We ran ωB97X-D3(BJ) on gaseous PH2(NEt2)⁺ (doublet, cation of: (diethylamino)phosphine) and found that its center-to-ligand P-H separation is 1.411 Å, its P–N distance is 1.670 Å, its angle between two P–H bonds is 104 °, its θ_min(H–P–N) is 101 ° and its widest H–P–N angle is 102 °.
When gaseous PH2(OSiMe3) (name: (trimethylsiloxy)phosphine) is calculated with ωB97X-D3(BJ), the center-to-ligand P-H separation is 1.429 Å, the P–O distance is 1.631 Å, the angle between two P–H bonds is 92 ° and the bond angle ∠(H–P–O) is 101 °.
When gaseous PH2F⁺ (doublet, cation of: fluorophosphine) is calculated with ωB97X-D3(BJ), the center-to-ligand P-H separation is 1.409 Å, the P–F distance is 1.523 Å, the bond angle ∠(F–P–H) is 108 ° and the angle between two P–H bonds is 114 °.